DFT results

- CoAl (Pm-3m), suspended (110)-oriented film, 1.2 nm in thickness,, thickness: 6 atomic layers, adsorbate: O (ordered, top side only), coverage: 8.9 atoms/nm²: DFT-PBEsol (remark: this method missed its lab check on elements' work functions) work function (mean of the top and bottom faces) 5.40 eV
- layer of adsorbed OH on β-Mo<sub>2</sub>N(001) with mixed Mo/N termination, in-plane cell area 1.08 nm²: rev-vdW-DF2 work function (16.7 per nm²) 5.21 eV, mean Bader charge per adsorbate (16.7 per nm²) -0.53 e
- layer of O adatoms on the Si-terminated (110) surface of Mo<sub>5</sub>Si<sub>3</sub>, in-plane cell area 1.01 nm²: rev-vdW-DF2 (remark: lies above a mixture of thinner and denser layers in rev-vdW-DF2) work function (11.9 per nm²) 5.88 eV, mean Bader charge per adsorbate (11.9 per nm²) -1.43 e
- adlayer of tmm on Ru/Si-terminated CsCl-type RuSi(110), 0.97 nm² cell, tmm: trimethylenemethane: rev-vdW-DF2 work function (4.1 per nm²) 4.34 eV, mean Bader charge per adsorbate (4.1 per nm²) -0.80 e, work function (5.1 per nm²) 4.42 eV, mean Bader charge per adsorbate (5.1 per nm²) -0.93 e
- NH<sub>2</sub> adlayer on the Al-terminated γ-TiAl(110) surface, in-plane cell area 1.37 nm²: rev-vdW-DF2 (remark: the surface itself rearranges) work function (5.8 per nm²) 2.68 eV, mean Bader charge per adsorbate (5.8 per nm²) -0.92 e, work function (8.8 per nm²) 2.30 eV, mean Bader charge per adsorbate (8.8 per nm²) -0.92 e
- RuAl (Pm-3m), free-standing 0.63 nm thick (110) film, 3 atomic layers, with 7.9 F atoms/nm² adsorbed in an ordered layer on the top face: DFT-r2SCAN (remark: this method missed its lab check on elements' work functions) work function (mean of the top and bottom faces) 4.91 eV
- layer of O adatoms on the Si-terminated (111) surface of NiSi<sub>2</sub>, in-plane cell area 1.15 nm²: rev-vdW-DF2 (remark: the surface itself rearranges; lies above a mixture of thinner and denser layers in rev-vdW-DF2) work function (5.2 per nm²) 5.78 eV, mean Bader charge per adsorbate (5.2 per nm²) -1.42 e, work function (7.8 per nm²) 5.96 eV, mean Bader charge per adsorbate (7.8 per nm²) -1.46 e
- Rh(110) substrate with a pseudomorphic Os coating, 2 monolayers: r2SCAN+rVV10 (remark: the slab's magnetism may be an artefact) work function 4.81 eV, shortest distance from the first layer to substrate Rh 2.74 Å, Bader charge per atom of the first layer 0.07 e, magnitude of the top layer's Hirshfeld spin moment per atom 0.01 μB, top layer's d-band centre relative to the Fermi level -1.70 eV